[r2SCAN+D3(BJ)] trigonal TaSn₃SSe₇ (space group No. 156), biaxially strained by -1% in the (0001) plane: lattice constant a = 3.687 Å, lattice constant c = 24.93 Å, density = 6.348 g/cm³, mean distance to the nearest neighbour = 2.647 Å, shortest distance from Se to its first shell of neighbours = 2.629 Å, longest distance from Se to its first shell of neighbours = 2.675 Å
[r2SCAN] hexagonal CoAl₆Ge₂ (space group No. 189), ordering with P6̄2m symmetry, 50% of pairs unlike: lattice constant a = 6.612 Å, lattice constant c = 3.731 Å, density = 4.304 g/cm³, mean distance to the nearest neighbour = 2.464 Å
[r2SCAN] ZrRhP (space group Pnma): lattice constant a = 6.518 Å, lattice constant b = 3.799 Å, lattice constant c = 7.405 Å, density = 8.153 g/cm³, mean distance to the nearest neighbour = 2.515 Å
[r2SCAN+D3(BJ)] Hf4ZrS9Te (space group P3m1), -1% biaxial strain in the (0001) plane: lattice constant a = 3.620 Å, lattice constant c = 29.98 Å, density = 5.960 g/cm³, mean distance to the nearest neighbour = 2.554 Å, shortest distance from S to its first shell of neighbours = 2.494 Å, longest distance from S to its first shell of neighbours = 2.556 Å